Relaxed structures from a DFT study of CCCC(CF)O adsorbed on Al/Cu-terminated θ-CuAl2(101)

They can include metastable forms and reference structures, such as a clean host or a free molecule. Learned potentials proposed many of the starting structures, and made any amorphous part.

A slab (Al48C5Cu24FO), relaxed in rev-vdW-DF2 with the first 30 atoms held:
79
Lattice="12.0884 0 0 -3.0221 11.6434 0 0 0 22.5" pbc="T T F"
Al 3.979 2.763 6
Al 10.023 2.763 6
Al 0.957 6.644 6
Al 7.001 6.644 6
Al -2.065 10.525 6
Al 3.979 10.525 6
Cu 0 1.254 6.348
Cu 6.044 1.254 6.348
Cu 3.022 5.135 6.348
Cu 9.066 5.135 6.348
Cu 0 9.016 6.348
Cu 6.044 9.016 6.348
Al 0.957 3.626 6.696
Al 7.001 3.626 6.696
Al 3.979 7.507 6.696
Al 10.023 7.507 6.696
Al 0.957 11.388 6.696
Al 7.001 11.388 6.696
Al 2.065 1.235 7.896
Al 8.11 1.235 7.896
Al -0.957 5.116 7.896
Al 5.088 5.116 7.896
Al 2.065 8.997 7.896
Al 8.11 8.997 7.896
Cu 3.022 3.607 8.244
Cu 9.066 3.607 8.244
Cu 0 7.488 8.244
Cu 6.044 7.488 8.244
Cu 3.022 11.369 8.244
Cu 9.066 11.369 8.244
Al 5.028 2.064 8.63
Al 11.107 2.083 8.597
Al 2.057 5.986 8.565
Al 8.087 5.968 8.586
Al -0.989 9.83 8.581
Al 5.079 9.84 8.606
Al 0.97 3.616 9.73
Al 7.008 3.575 9.75
Al 10.036 7.462 9.736
Al 3.991 7.444 9.756
Al 0.948 11.326 9.802
Al 6.992 11.317 9.774
Cu 0 5.936 10.134
Cu 6.039 5.913 10.149
Cu 2.999 9.804 10.138
Cu 2.95 2.049 10.226
Cu 9.047 2.045 10.154
Cu 9.024 9.835 10.223
Al 1.017 0.448 10.426
Al 10.007 4.481 10.427
Al 6.911 0.547 10.463
Al 3.994 4.385 10.512
Al 1.003 8.243 10.475
Al 7.053 8.206 10.466
Al 2.058 5.896 11.64
Al 5.011 9.64 11.636
Al -0.978 9.684 11.6
Al 5.043 2.039 11.711
Al 8.041 5.841 11.721
O 0.086 1.222 11.945
Al 10.742 2.449 11.948
Cu 8.827 0.282 11.95
Cu 0.093 4.408 12.049
Cu 9.099 8.13 12.011
Cu 3.029 8.17 12.034
Cu 3.044 0.385 12.128
Cu 6.044 4.33 12.064
Al 1.674 2.569 12.415
Al 7.794 2.729 12.39
Al -1.329 6.407 12.358
Al 4.696 6.414 12.358
Al 1.682 10.236 12.359
Al 7.606 10.047 12.489
C 0.263 0.523 13.258
C 9.276 1.842 13.397
C 1.58 0.726 13.598
C 10.089 0.859 13.649
C 8.1 11.608 13.726
F 1.982 0.355 14.84

A slab (Al48C5Cu24FO), relaxed in rev-vdW-DF2 with the first 30 atoms held:
79
Lattice="12.0884 0 0 -3.0221 11.6434 0 0 0 22.5" pbc="T T F"
Al 3.979 2.763 6
Al 10.023 2.763 6
Al 0.957 6.644 6
Al 7.001 6.644 6
Al -2.065 10.525 6
Al 3.979 10.525 6
Cu 0 1.254 6.348
Cu 6.044 1.254 6.348
Cu 3.022 5.135 6.348
Cu 9.066 5.135 6.348
Cu 0 9.016 6.348
Cu 6.044 9.016 6.348
Al 0.957 3.626 6.696
Al 7.001 3.626 6.696
Al 3.979 7.507 6.696
Al 10.023 7.507 6.696
Al 0.957 11.388 6.696
Al 7.001 11.388 6.696
Al 2.065 1.235 7.896
Al 8.11 1.235 7.896
Al -0.957 5.116 7.896
Al 5.088 5.116 7.896
Al 2.065 8.997 7.896
Al 8.11 8.997 7.896
Cu 3.022 3.607 8.244
Cu 9.066 3.607 8.244
Cu 0 7.488 8.244
Cu 6.044 7.488 8.244
Cu 3.022 11.369 8.244
Cu 9.066 11.369 8.244
Al 5.02 2.079 8.603
Al 11.132 2.105 8.594
Al 8.082 5.942 8.601
Al 2.026 5.971 8.59
Al -0.975 9.821 8.552
Al 5.102 9.852 8.618
Al 6.998 3.555 9.741
Al 10.027 7.435 9.723
Al 0.959 11.33 9.732
Al 0.929 3.629 9.802
Al 3.986 7.434 9.757
Al 7.025 11.374 9.762
Cu 9.076 2.048 10.127
Cu 6.008 5.908 10.14
Cu 3.03 9.794 10.125
Cu 9.042 9.783 10.146
Cu 2.908 2.054 10.221
Cu -0.028 5.971 10.209
Al 1.027 0.397 10.463
Al 6.994 0.507 10.477
Al 3.928 4.383 10.517
Al 10.064 4.416 10.466
Al 1.056 8.225 10.461
Al 6.926 8.268 10.512
Al -0.91 9.669 11.539
Al 5.043 2.013 11.594
Al 8.049 5.735 11.653
Al 1.99 5.846 11.759
Al 4.976 9.798 11.76
Cu 8.894 8.003 11.919
Cu 3.133 0.36 12.039
Cu 8.965 0.47 12.03
Cu 6.015 4.287 12.024
Cu 3.069 8.154 12.035
O 0.184 1.068 12.102
Al 10.749 2.245 12.091
Cu -0.07 4.398 12.126
Al 1.752 10.246 12.331
Al 7.63 10.375 12.28
Al 7.694 2.567 12.35
Al 1.71 2.748 12.438
Al 4.672 6.357 12.353
Al -1.211 6.575 12.508
C 0.749 0.354 13.244
C -1.54 8.439 13.219
C 9.24 10.712 13.444
C -2.145 9.539 13.55
C 1.829 1.13 13.666
F 2.431 0.823 14.849

A slab (Al48C5Cu24FO), relaxed in rev-vdW-DF2 with the first 30 atoms held:
79
Lattice="12.0884 0 0 -3.0221 11.6434 0 0 0 22.5" pbc="T T F"
Al 3.979 2.763 6
Al 10.023 2.763 6
Al 0.957 6.644 6
Al 7.001 6.644 6
Al -2.065 10.525 6
Al 3.979 10.525 6
Cu 0 1.254 6.348
Cu 6.044 1.254 6.348
Cu 3.022 5.135 6.348
Cu 9.066 5.135 6.348
Cu 0 9.016 6.348
Cu 6.044 9.016 6.348
Al 0.957 3.626 6.696
Al 7.001 3.626 6.696
Al 3.979 7.507 6.696
Al 10.023 7.507 6.696
Al 0.957 11.388 6.696
Al 7.001 11.388 6.696
Al 2.065 1.235 7.896
Al 8.11 1.235 7.896
Al -0.957 5.116 7.896
Al 5.088 5.116 7.896
Al 2.065 8.997 7.896
Al 8.11 8.997 7.896
Cu 3.022 3.607 8.244
Cu 9.066 3.607 8.244
Cu 0 7.488 8.244
Cu 6.044 7.488 8.244
Cu 3.022 11.369 8.244
Cu 9.066 11.369 8.244
Al 5.06 2.074 8.624
Al 11.105 2.081 8.598
Al 2.057 5.981 8.574
Al 8.091 5.965 8.588
Al -0.99 9.842 8.595
Al 5.081 9.836 8.598
Al 0.958 3.6 9.725
Al 10.016 7.477 9.73
Al 7.024 3.571 9.755
Al 3.997 7.436 9.753
Al 0.943 11.326 9.828
Al 6.994 11.305 9.783
Cu -0.007 5.965 10.134
Cu 3.004 9.789 10.116
Cu 3 2.029 10.179
Cu 9.073 2.037 10.174
Cu 6.049 5.912 10.153
Cu 9.034 9.846 10.21
Al 1.007 0.545 10.409
Al 6.936 0.541 10.472
Al 4.042 4.387 10.478
Al 10.017 4.444 10.451
Al 7.047 8.227 10.452
Al 0.907 8.334 10.557
Al 2.061 5.914 11.617
Al 8.049 5.842 11.721
Al 4.99 9.64 11.661
Al -1.067 9.809 11.742
Al 5.08 2.041 11.772
Cu 8.863 0.275 11.974
O 0.115 1.08 11.998
Al 10.871 2.384 11.95
Cu 0.08 4.417 12.023
Cu 9.072 8.129 11.999
Cu 3.01 8.17 12.023
Cu 6.057 4.331 12.077
Cu 3.068 0.513 12.218
Al 2.102 3.048 12.314
Al -1.334 6.433 12.342
Al 1.823 10.376 12.337
Al 7.92 2.839 12.385
Al 4.735 6.453 12.368
Al 7.534 9.908 12.647
C 0.247 0.224 13.13
C -1.48 11.371 13.279
C 9.331 1.859 13.407
C 10.121 0.864 13.656
C 8.074 11.55 13.756
F -1.262 10.714 14.476

A slab (Al48C5Cu24FO), relaxed in rev-vdW-DF2 with the first 30 atoms held:
79
Lattice="12.0884 0 0 -3.0221 11.6434 0 0 0 22.5" pbc="T T F"
Al 3.979 2.763 6
Al 10.023 2.763 6
Al 0.957 6.644 6
Al 7.001 6.644 6
Al -2.065 10.525 6
Al 3.979 10.525 6
Cu 0 1.254 6.348
Cu 6.044 1.254 6.348
Cu 3.022 5.135 6.348
Cu 9.066 5.135 6.348
Cu 0 9.016 6.348
Cu 6.044 9.016 6.348
Al 0.957 3.626 6.696
Al 7.001 3.626 6.696
Al 3.979 7.507 6.696
Al 10.023 7.507 6.696
Al 0.957 11.388 6.696
Al 7.001 11.388 6.696
Al 2.065 1.235 7.896
Al 8.11 1.235 7.896
Al -0.957 5.116 7.896
Al 5.088 5.116 7.896
Al 2.065 8.997 7.896
Al 8.11 8.997 7.896
Cu 3.022 3.607 8.244
Cu 9.066 3.607 8.244
Cu 0 7.488 8.244
Cu 6.044 7.488 8.244
Cu 3.022 11.369 8.244
Cu 9.066 11.369 8.244
Al 2.006 5.934 8.542
Al 5.089 2.098 8.595
Al 11.135 2.097 8.569
Al 8.104 5.941 8.577
Al -0.964 9.861 8.62
Al 5.057 9.866 8.595
Al 3.962 7.395 9.671
Al 7.013 11.35 9.712
Al 0.982 3.548 9.758
Al 7.014 3.547 9.796
Al 10.008 7.45 9.773
Al 1 11.352 9.788
Cu 9.09 2.041 10.115
Cu -0.051 5.929 10.144
Cu 6.061 5.882 10.115
Cu 3.049 2.03 10.152
Cu 9.057 9.805 10.159
Cu 3.026 9.863 10.219
Al 7.021 8.246 10.387
Al 1.038 0.477 10.512
Al 7 0.574 10.492
Al 10.079 4.335 10.49
Al 4.095 4.353 10.55
Al 0.89 8.283 10.451
Al 2.042 5.746 11.468
Al 11.164 1.985 11.641
Al 5.046 2 11.738
Al 8.062 5.736 11.65
Al -1.06 9.73 11.731
Cu 2.957 8.026 11.783
Cu 9.152 0.552 12.039
Cu 0.042 4.293 12.033
Al 4.889 10.11 11.961
Cu 3.101 0.383 12.072
Cu 6.081 4.305 12.125
Cu 8.956 8.089 12.108
Al 7.722 10.389 12.257
Al 1.732 2.508 12.356
Al 7.75 2.546 12.372
Al -1.38 6.371 12.351
C 6.906 8.548 12.38
Al 1.586 10.114 12.517
C 5.866 7.982 13.139
C 4.628 8.65 13.239
Al 5.266 6.106 13.507
C 2.224 8.555 13.744
C 3.51 7.962 13.861
O 3.741 6.715 14.333
F 1.205 7.839 14.327

A slab (Al48C5Cu24FO), relaxed in rev-vdW-DF2 with the first 30 atoms held:
79
Lattice="12.0884 0 0 -3.0221 11.6434 0 0 0 22.5" pbc="T T F"
Al 3.979 2.763 6
Al 10.023 2.763 6
Al 0.957 6.644 6
Al 7.001 6.644 6
Al -2.065 10.525 6
Al 3.979 10.525 6
Cu 0 1.254 6.348
Cu 6.044 1.254 6.348
Cu 3.022 5.135 6.348
Cu 9.066 5.135 6.348
Cu 0 9.016 6.348
Cu 6.044 9.016 6.348
Al 0.957 3.626 6.696
Al 7.001 3.626 6.696
Al 3.979 7.507 6.696
Al 10.023 7.507 6.696
Al 0.957 11.388 6.696
Al 7.001 11.388 6.696
Al 2.065 1.235 7.896
Al 8.11 1.235 7.896
Al -0.957 5.116 7.896
Al 5.088 5.116 7.896
Al 2.065 8.997 7.896
Al 8.11 8.997 7.896
Cu 3.022 3.607 8.244
Cu 9.066 3.607 8.244
Cu 0 7.488 8.244
Cu 6.044 7.488 8.244
Cu 3.022 11.369 8.244
Cu 9.066 11.369 8.244
Al 5.022 2.064 8.619
Al 11.112 2.098 8.577
Al 8.071 5.944 8.584
Al 2.064 5.993 8.577
Al -1.004 9.834 8.582
Al 5.122 9.847 8.637
Al 0.961 3.641 9.701
Al 6.972 3.557 9.738
Al 10.001 7.454 9.705
Al 0.94 11.32 9.71
Al 4.002 7.43 9.757
Al 7.06 11.354 9.816
Cu 9.007 2.059 10.127
Cu -0.004 5.992 10.126
Cu 3.017 9.778 10.09
Cu 2.924 2.054 10.245
Cu 6.023 5.88 10.158
Cu 9.104 9.823 10.232
Al 0.814 0.596 10.489
Al 6.93 0.565 10.471
Al 3.983 4.357 10.543
Al 10.021 4.455 10.467
Al 6.991 8.21 10.476
Al 0.827 8.413 10.636
Al 11.024 2.206 11.611
Al 5.006 1.967 11.739
Al 8.013 5.804 11.727
Al 2.037 5.919 11.655
Al 5.04 9.713 11.682
Cu 2.947 0.314 11.955
Cu 8.886 0.353 11.956
Cu 0.056 4.417 11.978
Cu 8.958 8.059 11.983
Cu 3.025 8.225 12.016
Cu 6.052 4.24 12.074
Al -1.181 9.577 12.158
Al 4.686 6.408 12.34
Al -1.293 6.505 12.323
Al 1.994 10.594 12.262
Al 8.115 2.952 12.381
Al 7.772 10.22 12.381
Al 1.538 2.564 12.524
C 9.507 1.881 13.331
C 10.465 1.045 13.528
C -1.226 11.036 13.506
C 11.449 0.057 13.568
C 0.718 0.361 13.756
O 1.075 1.634 14.018
F -0.297 11.084 14.559
